{"formula": "C5H10Cl4N3O2P3", "sg": "P-1, no. 2", "xc": "r2SCAN+rVV10", "electron effective mass m_e* at 15° from the (001) normal [m_0]": 2.7, "m_e* along a [m_0]": 4.4}
{"formula": "SrPt2Ga", "sg": "R-3m, no. 166", "xc": "r2SCAN", "density of states at the Fermi energy including spin-orbit interaction [per eV per atom]": 0.41}